Computed values

Task: estimate the BEEF-vdW result for the (100) surface plane of tetragonal B2CCeRh2 [I4/mmm, tetragonal] (5.7 Å film) (remark: doubtful: the average over energy may be far from the value at the Fermi level itself, and can even change the other way).
Answer: electronic DOS in a window of about ±0.2 eV centered on the Fermi energy 1.982 states/eV per atom

Task: estimate the PBEsol+DMFT result for monoclinic FeLiO6Sn2 [C2/c, monoclinic] (remark: not the ground state).
Answer: largest lasting magnetic moment of any d shell in the paramagnetic regime 4.726 Bohr magnetons and largest instantaneous d-shell magnetic moment 4.752 Bohr magnetons

Task: estimate the DFT-PBEsol result for monoclinic AgInMg2S4 [Cm, monoclinic].
Answer: V/N 23.1 Å³ per atom

Q: What does DFT (LDA) give for a neutral Ta vacancy in a sheet of NaTaOCl4 (28-atom cell, from the pure elements) (remark: doubtful: it includes the strain energy of another functional's geometry)?
A: The formation enthalpy is 12.96 eV.

Task: estimate the DFT-PBEsol result for a slab model of the (100) surface of F6K2NaSc (about 12 Å thick).
Answer: ionization potential (IP) 6.80 eV

Q: What does DFT-PBEsol give for the (100) surface of Pt6Ni5Al [C2/m] (6.5 Å film)?
A: The surface formation energy is 1.96 J/m^2.

Task: estimate the DFT-PBEsol result for the (110) surface of La4YCu5 [P4/mmm] (5.0 Å film).
Answer: work function 2.75 eV

Q: What does hybrid DFT (HSE06) give for the (10-10) surface plane of trigonal As3Ga4In2Sb3 [P31m, trigonal] (12.7 Å film)?
A: The calculated band gap is 1.19 eV.

Q: What does hybrid DFT (HSE06) give for CuRhSnSe4 [Imma]?
A: The calculated largest energy gap near the Fermi level is 0.825 eV and the calculated gap between the highest occupied and lowest unoccupied levels is 0.825 eV.

Task: estimate the DFT-PBEsol result for the (010) surface plane of monoclinic ClK2N2 [C2/m, monoclinic] (12.6 Å film).
Answer: calculated band gap 0.00 eV

Task: estimate the HSE12s+SOC result for monoclinic GeN2Sr [P2_1/c, monoclinic].
Answer: calculated direct band gap 4.177 eV

Task: estimate the HSE12s result for the (100) surface of Fe4Pt3Pd2 [C2/m] (8.0 Å film).
Answer: net magnetization 1.73 μB/atom